Computed values

Within r2SCAN+rVV10, Pca2₁ HfO$_2$ with 3.12% Sr on cation sites, compensated by vacancies on 1.56% of O sites ((001) film at -2% biaxial strain, one quasi-random Hf31SrO63 cell, uniform polarization reversal through the tetragonal structure) (remark: not checked against measurements; the tetragonal structure is distorted) is found to have a polarisation switching barrier of 80.1 meV per formula unit, an E$_{reversed}$ − E$_{initial}$ (dopants fixed in place) of 38.5 meV per formula unit and a P$_s$ = ΔP/2 along the c axis of 55.0 μC/cm2.
A Ge atom occupying a N lattice site (Ge$_\text{N}$) in gallium nitride GaN (charge 0, spin 1/2, about C1 symmetry, nucleus: Ge with 4 Ga at 2.24 to 2.33 Å, part of the defect and with the most spin) was studied in DFT-HSE06, where its ⁷³Ge quadrupolar coupling constant equals -124 MHz, its asymmetry parameter of the electric-field-gradient (EFG) tensor equals 0.02, its Voronoi spin population of the atom equals 0.399 electrons, its PAW-sphere s spin population of the atom equals 0.004 electrons, its integrated p spin density inside the atomic PAW sphere equals 0.268 electrons and its d-projected spin magnetization within the atom's PAW sphere equals 0.002 electrons.
Within DFT-r2SCAN, an In atom (bonded to 6 O; 3.32 Å from the defect) at an O vacancy holding one H (charge -1; as H on metal; the missing O was bonded to 3 In and 1 Ga; nearest metals In at 1.6 Å, In at 1.7 Å, In at 2.5 Å, In at 3.3 Å and In at 3.4 Å) in amorphous In-Ga-Zn oxide (In:Ga:Zn = 4:1:1) (remark: such values missed their lab check, which had only other elements; a learned potential made the glass; it may ionize in a larger cell; metals trap two of the electrons, and in HSE06 such forms are almost never as stable as charge +1) is found to have a ¹¹⁵In quadrupolar coupling constant C_Q of 274 MHz and an EFG tensor asymmetry of 0.73.
an O vacancy with added 2 H near the interface of SiO2 on the polar faces of 4H-SiC (0.9 Å into the amorphous SiO2 from interface 1, the Si face, (0001), of 4H-SiC against SiO2) was studied in DFT-r2SCAN (remark: one site in one model; one charge is only metastable; the same calculation in HSE06 missed its lab check), where its (+1/0) charge transition level above the VBM of 4H-SiC equals -0.68 eV.
polar orthorhombic (Pca21) ZrO$_2$ ((111) film at +2% biaxial strain, lowest unconstrained path found for polarization reversal in 32 formula units) was studied in DFT-r2SCAN (remark: not checked against measurements), where its polarisation switching barrier equals 24.4 meV per formula unit.
Within ωB97M-V/C-PCM//B3LYP-D4, aqueous-phase scission of the zirconium–oxygen bond in ZrF$_3$-OZr(OH)$_3$ (a molecular model for ZrO$_2$) by HCl (3 further explicit waters, etchant at 1 mol/L, its parts already together, a path on which the metal first binds the new group) (remark: this method missed its lab check; the change with temperature is unreliable; the metal has fewer neighbors than in many solids, so may react far more easily than its film; the metal may hold too few waters; ωB97M-V's barriers on metals are below measured ones; forms with a further bridge, which can be much lower, were left out) is found to have a base-10 logarithm of the per-bond Eyring rate in s⁻¹ at 80 °C and a pre-associated etchant concentration of 1 mol L⁻¹ of 0.3.
A H–N defect pair (H$_\text{i}$–N$_\text{Ge}$) in Ge (at the measured lattice, charge 0, C3v symmetry, local vibrational mode: the 2nd highest of 4, a bend or wag of H across its bond to N, 2-fold degenerate) was studied in DFT-r2SCAN, where its fraction of the mode's kinetic energy localized on the defect's H atom equals 0.97 and its fraction of the mode's kinetic energy localized on the defect's N atom equals 0.03.
An O atom (bonded to 1 Ga and 3 Zn; 2.96 Å from the defect) at interstitial H (charge -1; as a hydroxyl; nearest metals Ga at 2.2 Å, Ga at 2.4 Å, Zn at 2.4 Å, Zn at 2.6 Å and Zn at 2.7 Å) in amorphous Ga-Zn oxide (Ga:Zn = 1:1) was studied in HSE06 on r2SCAN geometries (remark: such values missed their lab check; a learned potential made the glass; metals trap two of the electrons, and in HSE06 such forms are almost never as stable as charge +1; includes a lasting rearrangement of the glass), where its C_Q (e²qQ/h) of ¹⁷O equals 3.56 MHz.
splitting of chemisorbed Si$_3$H$_8$ into adsorbed SiH$_3$SiHSiH$_3$ and a hydrogen adatom on Si-terminated C54-type TiSi$_2$(111) was studied in optB88-vdW//rev-vdW-DF2 (remark: the same calculation in rev-vdW-DF2 missed its lab check; it probably has a faster way to split), where its activation energy from the adsorbed reactant equals 0.00 eV and its transition-state energy relative to the gas-phase reactant equals -0.71 eV.
the gas-phase ion-pair formation e⁻ + Ti(iPr)(OMe)3 → Ti(iPr)(OMe)2⁺ (rearranged) + OCH3⁻ + e⁻ was studied in B2GP-PLYP-D3(BJ)//ωB97X-D3(BJ) (remark: not checked against measurements), where its thermodynamic threshold (T = 0 K) equals 8.95 eV.
Within DFT-r2SCAN, an O atom (of a hydroxyl; neighbours In at 2.19 Å (which has 5 O), In at 2.19 Å (6 O), In at 2.30 Å (5 O); H at 0.974 Å; 0.97 Å from the defect) at an O vacancy holding two H (charge +2; as one H on metal and a hydroxyl; the missing O was bonded to 2 In and 1 Zn; nearest metals In at 2.1 Å, Zn at 2.1 Å, In at 2.2 Å, Ga at 2.9 Å and Zn at 3.4 Å) in InGaZnO$_4$ quenched into the amorphous state at 3 K ps⁻¹ (remark: not checked against measurements; a learned potential made the glass; without the cell's charged background, about 0.2 eV higher per unit of positive charge; with the core hole its sign may differ) is found to have an initial-state O 1s core-level shift (CLS) from the mean O binding energy in the defect-free film of 1.02 eV and an O 1s binding energy shift in the initial-state approximation, relative to the same atom without the defect of 1.72 eV.
The reaction C5HF6O2* + H2 → Hhfac + H* at a full inhibitor layer of hexafluoroacetylacetone (enol) (bound by Hhfac → C5HO2F6* + ½ H2; 2.6 per nm²) on bare Mo(110) (1.54 nm² cell, gas at 10 Pa) was studied in transition-state theory on r2SCAN+rVV10 (remark: this method missed its lab check on layers' densities and losses), where its log10 of the desorption rate constant of the gaseous product in s⁻¹ at 250 °C equals -10.1 and its log10 of the reaction probability per impingement at T = 250 °C equals -25.7.